| Compound | Symmetry | Case | Theory | Remark | Result |
|---|---|---|---|---|---|
| α-quartz silicon dioxide | - | N incorporated on the O sublattice (NO), charge +1, spin 1, about C1 symmetry, nucleus: O with 2 Si at 1.58 to 1.63 Å, 2.67 Å from the atom with the most spin | DD-PBE0 on HSE06 geometries | HSE06, which gave the structure, may spread the hole too far | ¹⁷O Fermi contact term -1.24 MHz; axial component of the ¹⁷O hyperfine tensor, (A∥ − A_iso)/2 -2.91 MHz; ¹⁷O NQCC -5.48 MHz; ∫(ρ↑ − ρ↓) dV over the atom's Voronoi cell 0.032 electrons |
| a-InGaZnO (In:Ga:Zn = 2:1:3) | - | O atom (bonded to 1 In, 1 Ga and 2 Zn; 3.56 Å from the defect) at interstitial H (charge +1; as a hydroxyl; nearest metals Zn at 2.5 Å, In at 2.7 Å, In at 2.7 Å, In at 2.7 Å and Zn at 2.9 Å) | LAK on r²SCAN geometries | such values missed their lab check; a learned potential made the glass; includes a lasting rearrangement of the glass | ¹⁷O quadrupole coupling constant (C_Q) -2.96 MHz |
| thermal ALD of NbSi2 on Si-terminated NbSi2(10-12) from NbH3Cp2, then Si3H8 | - | doses: 10 Pa for 2 s then 100 Pa for 10 s, with 5 s purges | a mean-field microkinetic model on optB88-vdW//rev-vdW-DF2 (worse than guessing on published processes) | this model missed its lab check; the model has no sink for the precursor's carbon, so any that stays limits growth; saturation is unsure, as dense layers rebuild the surface; no growth of NbSi2, with solid SiC favoured; that may be false, as this functional puts deposition too far uphill | net Nb GPC at 400 °C 0.00 atoms/nm²; net Si GPC at 400 °C 0.00 atoms/nm² |
| otherwise clean GaAs(001)-β2(2×4) surface | - | reaction AsH3(g) + CH3* → AsH2* + CH4(g) (exchange with a surface group; the molecule's H atom bonds to the surface group's C atom, and the rest of the molecule stays on the surface) at a surface Ga atom at the trench's edge, adjacent As-H group, surface supercell of 2.55 nm² | transition-state theory on HSE06-D3(BJ)//r²SCAN+rVV10 | not checked against measurements | log rate (base 10, s⁻¹ per free site) with the gas at 1 Torr as the initial state, at 400 °C -2.5; log rate (base 10, s⁻¹ per free site) with the gas at 1 Torr as the initial state, at 550 °C -1.6; log rate (base 10, s⁻¹ per free site) with the gas at 1 Torr as the initial state, at 700 °C -0.9; lg(k/s⁻¹), adsorbed state → TS, at 400 °C 1.8; lg(k/s⁻¹), adsorbed state → TS, at 550 °C 3.6; lg(k/s⁻¹), adsorbed state → TS, at 700 °C 4.9 |
| a-Al2O3 with a surface OH coverage of 7.2 per nm² | - | reaction O-H* + MoO2Cl2 → O-MoO2Cl* + HCl at a full inhibitor layer of CF3C2H4SH (bound by CF3C2H4SH + OH* → C3H4SF3* + H2O; 2.7 per nm²), slab cell with a surface area of 1.11 nm² | HSE06-D3(BJ)//r²SCAN+rVV10 | not checked against measurements; an unconfirmed saddle; one patch of a glass that a learned potential made; the slab has a lower form | apparent activation energy relative to the separated reactants -0.02 eV; surface reaction barrier starting from the adsorbed state 1.47 eV |
| anatase TiO2:Sn (1 Sn_Ti per 16 f.u.) | - | P-4m2 structure at its equilibrium lattice parameters | r²SCAN+rVV10 | not checked against measurements | average bond length at the Ti sites 1.947 angstrom; smallest nearest-neighbor distance around Ti 1.891 angstrom; ECoN(Ti) 5.9; maximum titanium offset with respect to its site in the ideal structure 0.07 angstrom; average bond length at the Sn sites 2.026 angstrom; smallest nearest-neighbor distance around Sn 2.009 angstrom |
| N_O in amorphous In-Ga oxide (In:Ga = 1:5) | - | substituting for O that had Ga neighbors at 1.91, 2.06 and 2.07 Å and one In at 2.33 Å, Fermi energy at the conduction band edge, with respect to ½N2 and ½O2 | HSE | a learned potential made the glass; not checked against measurements, and a related check on crystals missed; one site in one model | E_form, charge state +1 6.33 eV; E_form, charge state -1 3.04 eV |
| amorphous InGaZnO4 of low density (5.24 g/cm³) | - | O atom (bonded to 3 In and 1 Zn; 3.41 Å from the defect) at an O vacancy (charge 0; the missing O was bonded to 1 In, 1 Ga and 1 Zn; nearest metals Ga at 1.4 Å, Zn at 1.8 Å, In at 2.2 Å, Zn at 3.0 Å and In at 3.5 Å) | r²SCAN | such values missed their lab check; a learned potential made the glass | ¹⁷O quadrupole coupling constant (C_Q) 3.63 MHz; electric-field-gradient (EFG) asymmetry η 0.45 |
| H:Si(111) surface | - | reaction Si2H6(g) + H* → Si2H5* + H2(g) (exchange with a surface group; the molecule's Si atom gives one of its own H atoms to the leaving group, and takes the surface's) at a surface Si atom, lateral cell size 1.15 nm² | r²SCAN+rVV10 | - | length of the new Si-Si bond in the product 2.35 Å; d(Si–H) of the new bond in the product 1.49 angstrom |
| TiN | Fm-3m | under a constant hydrostatic pressure of 8 GPa, in tension along [100], other stresses relaxed, stress and strain counted from the hydrostatic state | r²SCAN | not checked against measurements; approximate; only a few wavevectors were tested | true stress at the onset of the first instability (soft phonon mode) 34.4 GPa; tensile engineering strain at first instability 8.7 % |
| the gas-phase dissociative ionization e⁻ + TeBr2 → TeBr⁺ + Br + 2 e⁻ | - | - | r²SCAN-D4//ωB97X-D3(BJ) | not checked against measurements | thermochemical threshold E_th(0 K) 10.69 eV |
| dangling bond of Ge3≡Ge• type near the Ge(001)/GeO2 interface | - | 0.9 Å into the Ge from interface 1, total charge 0, reaction: Ge-H + HF → Ge-F + H2 | HISS | one path at one site in one model; may include a change elsewhere in the stack; not checked against measurements | initial state (IS) energy with the noninteracting neutral passivated defect and HF gas molecule as the reference 0.00 eV; E_TS − [E(neutral passivated site) + E(HF, gas)] 1.88 eV; E_final − [E(isolated neutral passivated site) + E(HF, gas)] 0.29 eV; energy of the separated products relative to the separated reactants 0.15 eV |
| nitrided SiO2/Si(110) | - | Si atom (bonded to 4 Si at 2.36 Å; 8.6 Å into the Si from the interface) in a stack | HSE | one small model of the interface | q_IAO(Si) in the ground state 0.00 e |
| polar orthorhombic (Pca21) ZrO2 with Gd on 3.12% of the cation sites and F on 1.56% of the anion sites | - | stress-free, one quasi-random Zr31GdO63F cell | r²SCAN+rVV10 | - | crystallographic density 6.097 g cm⁻³; effective infrared-active mode frequency 303 cm⁻¹ |
| gaseous ReO3⁺ | - | singlet, cation of: rhenium trioxide | ωB97X-D3(BJ) | - | harmonic vibrational frequency of mode 1 of 6 (ascending order) 333 cm⁻¹; harmonic vibrational frequency of mode 2 of 6 (ascending order) 382 cm⁻¹; harmonic vibrational frequency of mode 3 of 6 (ascending order) 383 cm⁻¹; harmonic vibrational frequency of mode 4 of 6 (ascending order) 1067 cm⁻¹; harmonic vibrational frequency of mode 5 of 6 (ascending order) 1068 cm⁻¹; harmonic vibrational frequency of mode 6 of 6 (ascending order) 1141 cm⁻¹ |
| LiYGa4 | P-6m2 | r2SCAN structure | r²SCAN with spin–orbit coupling | - | ⟨v_F⟩ 6.11 ×10⁵ m/s |
| magnesia | - | Ga incorporated on the Mg sublattice (GaMg), [defect] = 1×10²⁰ cm⁻³, q = +1, ignoring scattering from mobile carriers | HSE06 (partly with r²SCAN force constants) + T-matrix and Boltzmann transport | the same calculation in r2SCAN missed its lab check on dopants that give free carriers; the defect's scattering is probably a little low | mean phonon-defect scattering rate at 2 THz (force-constant perturbation only) 0.029 ns⁻¹; mean phonon-defect scattering rate at 3 THz (force-constant perturbation only) 0.14 ns⁻¹; mean phonon-defect scattering rate at 4 THz (force-constant perturbation only) 0.37 ns⁻¹; mean phonon-defect scattering rate at 6 THz (force-constant perturbation only) 3.6 ns⁻¹; mean phonon-defect scattering rate at 8 THz (force-constant perturbation only) 33 ns⁻¹; mean phonon-defect scattering rate at 12 THz (force-constant perturbation only) 72 ns⁻¹ |
| CH3OH(ads) → CH2OH(ads) + H(ads) on Rh(111) at a Cl precoverage of 7.0 nm⁻² | - | lateral cell area: 1.01 nm² | RPBE//rev-vdW-DF2 | not checked against measurements | surface reaction energy ΔE, each adsorbate in its own cell 0.72 eV |
| gas-phase reaction IrCl4⁻ → IrCl3 + Cl⁻ | - | - | ωB97M-V//ωB97X-D3(BJ) | not checked against measurements | ΔE of dissociation at 0 K 3.33 eV |
| regular network O atom close to the interface of amorphous HfO2 on amorphous InGaZn4O7 | - | 0.1 Å into the amorphous InGaZn4O7 from interface 2, total charge +1, reaction: O-H → H on another O, sought towards the channel's middle | r²SCAN | one path at one site in one model; not checked against measurements | activation barrier in the forward direction 0.51 eV; E_a,rev 0.53 eV; reaction energy ΔE_r (E_FS − E_IS) -0.02 eV |
| wurtzite ZnO | P63mc | Cu on Zn's site, charge +1, spin 1, about C1 symmetry, nucleus: Zn with 4 O at 1.95 to 2.04 Å, 3.21 Å from the atom with the most spin, mean of 3 alike | r²SCAN on HSE06 geometries | the isotropic part lacks core polarization | isotropic part of the zinc-67 hyperfine coupling -3.72 MHz; axial component (A∥ − A_iso)/2 of the ⁶⁷Zn hyperfine tensor -0.47 MHz |
| tetragonal niobium phosphide | I41md | unsupported (100) film with a thickness of 0.5 nm, made, 3 monolayers, 300 K, transport along [010] | r²SCAN | not checked against measurements; magnetic here, unlike the bulk, perhaps spuriously; functionals differ widely on its moments | ballistic conductance per unit width 3.07 G₀/nm; specific ballistic conductance G_b/A 0.473 ×10¹⁵ S/m²; ballistic G/A as a fraction of the bulk value 7.84; conductivity relative to bulk at the same constant relaxation time 3.43; majority-spin fraction of the ballistic conductance 71 % |
| F at the fcc Cu Σ5 (310)[001] symmetric tilt GB | - | most energetically favourable interstice, solute density of one atom per 0.81 nm² | r²SCAN | this method missed its lab check | segregation energy from substitutional solution in bulk copper (negative when the solute is bound) -0.75 eV |
| O interstitial in amorphous In-Zn-O (In:Zn = 5:1) | - | at a site where it rests at charge 0 as a peroxide ion, with O bonded to In at 2.24 Å, In at 2.26 Å, In at 2.48 Å, and O bonded to Zn at 1.99 Å, In at 2.16 Å, In at 2.47 Å, Fermi level at the conduction band minimum, against ½O2 | r²SCAN | a learned potential made the glass; not checked against measurements, and a related check on crystals missed; a single hole may be bound too weakly; one site in one model; a lower form of another sort isn't counted | E_form, charge state -1 0.13 eV |
| Mg+Hf co-substituted rocksalt AlN (cation-site fractions: 16.7% Mg, 16.7% Hf) | - | no applied stress, one SQS realization with cell contents Al32Mg8Hf8N48 | r²SCAN | the same calculation in HSE06 missed its lab check | calculated E_g (counting any defect levels) 2.28 eV |
| oxygen vacancy near the a-Al2O3/a-InGaZn4O7 interface | - | 0.7 Å into the amorphous Al2O3 from interface 1, total charge +1, reaction: H in the O vacancy → the vacancy + H on a nearby anion | r²SCAN | one path at one site in one model; the products have a lower arrangement; not checked against measurements | E_a,rev 0.79 eV; reaction energy ΔE_r (E_FS − E_IS) 0.96 eV |
| process CF3CH2CF3(g) + e⁻ → CF3CH2CF2(g) + F⁺(g) + 2e⁻ | - | parent molecule: 1,1,1,3,3,3-hexafluoropropane | B2GP-PLYP-D3(BJ)//ωB97X-D3(BJ) | this method's mean absolute error is over its lab check's limit | thermochemical threshold E_th(0 K) 22.62 eV |
| polar orthorhombic (Pca21) ZrO2 with uncompensated vacancies on 1.56% of the O sites | - | (111) film at +2% biaxial strain, Zr32O63 cell | r²SCAN+rVV10 | not checked against measurements | a 5.315 angstrom; cell length b 5.105 angstrom; lattice constant c 5.109 angstrom |
| Cd on free-standing graphene with an N_4 divacancy (N substituting rim carbons) | - | adsorption geometry, 70-atom sheet under periodic boundary conditions | r²SCAN+rVV10 | - | work function of the face carrying the atom 3.92 eV |
| layered Ruddlesden-Popper perovskite Sr3Ti2O7 | - | (001) film at +2% biaxial strain, space group Fmm2 | r²SCAN+rVV10 | not checked against measurements; functionals give different space groups | average bond length at the Sr sites 2.701 angstrom; smallest nearest-neighbor distance around Sr 2.457 angstrom; ECoN(Sr) 9.5; maximum strontium offset with respect to its site in the ideal structure 0.09 angstrom; average bond length at the Ti sites 1.960 angstrom; smallest nearest-neighbor distance around Ti 1.912 angstrom |
| wz-Al0.67Sc0.33N with a cation-site La concentration of 16.7% | - | film orientation (0001), -1% biaxial strain, single quasi-random Al24Sc16La8N48 supercell, mono-domain | DFT-LDA | not checked against measurements | piezoelectric tensor element e33 2.14 C m⁻²; piezoelectric tensor element e31 -0.80 C m⁻²; piezoelectric tensor element e15 -0.64 C m⁻²; e31,f -2.11 C m⁻² |
| interstitial H near the interface of amorphous Al2O3 on amorphous SiO2 | - | 4.9 Å into the amorphous Al2O3 from interface 2, bonded to 1 O at charge +1, bonded to 2 Al at charge -1 | HISS | one site in one model; shallow levels aren't counted; includes a wider rearrangement of the stack | energetically favored charge state with the Fermi level at the top of the valence band of amorphous Al2O3 1 e; defect charge state with the Fermi level at the conduction band edge of amorphous Al2O3 -1 e |